DFT results

r2SCAN run on Al2Mn3Sc2B3 (C2/m) finished: density = 4.26 g/cm^3, signed distance to the hull of all other phases (positive above) = 202 meV/atom, cohesion energy = 4.72 eV atom⁻¹, electronic density of states at the Fermi level N(E_F) = 0.41 per eV per atom
r2SCAN run on Fe3Pd4Al8 (I4/mmm) finished: density = 6.38 g/cm^3, cohesion energy = 4.53 eV atom⁻¹, electronic density of states at the Fermi level N(E_F) = 0.305 per eV per atom